Simulation summary

[DFT (r2SCAN)] InAlBP3 (space group P3m1): formation enthalpy = -0.18 eV atom⁻¹
[mBEEF] ordered ScAs0.25Sb0.75 (space group Cmmm): formation enthalpy = -1.12 eV atom⁻¹
[optB88-vdW] TaTi3C2 (space group P-3m1) (remark: doubtful: it includes the strain energy of another functional's geometry): formation enthalpy = -0.66 eV atom⁻¹
[rev-vdW-DF2] InSi2HS (space group P3m1): formation enthalpy = -0.20 eV atom⁻¹
[SevenNet-0 (machine-learned potential)] Sc3Ni6Zn2In (space group Immm): formation enthalpy = -0.45 eV atom⁻¹
[DFT (r2SCAN)] InPt2Te3 (space group P-3m1): formation enthalpy = -0.27 eV atom⁻¹
[RPA@r2SCAN] Pd2CuGa (space group P4/mmm): formation enthalpy = -0.53 eV atom⁻¹
[DFT (r2SCAN)] V3Zn6AlGa2 (space group C2/m): formation enthalpy = -0.18 eV atom⁻¹
[DFT (LDA)] Pb3ZnS2Te2 (space group R3m) (remark: doubtful: it includes the strain energy of another functional's geometry): formation enthalpy = -0.27 eV atom⁻¹
[rMS-RPBEl] Pd5SiP (space group P4/mmm) (remark: doubtful: it includes the strain energy of another functional's geometry): formation enthalpy = -0.50 eV atom⁻¹
[r2SCAN+rVV10] NbSe2Cl2 (space group C2/m) (remark: doubtful: it includes the strain energy of another functional's geometry): formation enthalpy = -1.15 eV atom⁻¹
[DFT (LDA)] cadmium orthosilicate (Cd2SiO4) (space group C2/m): formation enthalpy = -1.93 eV atom⁻¹
[DFT (LDA)] ScAlRu2 (space group Fm-3m): formation enthalpy = -0.56 eV atom⁻¹
[MACE-MPA-0 (machine-learned potential)] SrCoRuGe2 (space group I-4m2): formation enthalpy = -0.48 eV atom⁻¹
[MACE-MPA-0 (machine-learned potential)] CuGa5O8 (space group F-43m): formation enthalpy = -1.79 eV atom⁻¹
[r2SCAN+D3(BJ)-ATM] RbSc2Br7 (space group Cmmm): formation enthalpy = -2.06 eV atom⁻¹
[DFT (r2SCAN)] ordered Mo0.75W0.25C (space group Cm): formation enthalpy = 0.25 eV atom⁻¹
[rev-vdW-DF2] CsLiZrBr4Cl2 (space group C2): formation enthalpy = -1.91 eV atom⁻¹
[DFT (LDA)] SnPbC2Si8 (space group P1) (remark: doubtful: it includes the strain energy of another functional's geometry): formation enthalpy = 0.32 eV atom⁻¹
[MS2] bismuth indate (BiInO3) (space group Cm) (remark: doubtful: it includes the strain energy of another functional's geometry): formation enthalpy = -1.45 eV atom⁻¹
[hybrid DFT (HSE06)] ZnSb2 (space group I4122): formation enthalpy = -0.03 eV atom⁻¹
[DFT-PBEsol] ZnCoP2O7 (space group P1): formation enthalpy = -1.85 eV atom⁻¹
[DFT (LDA)] TaSb4 (space group C2/c) (remark: doubtful: it includes the strain energy of another functional's geometry): formation enthalpy = 0.14 eV atom⁻¹
[hybrid DFT (HSE06)] CePdBi (space group P63/mmc): formation enthalpy = -1.38 eV atom⁻¹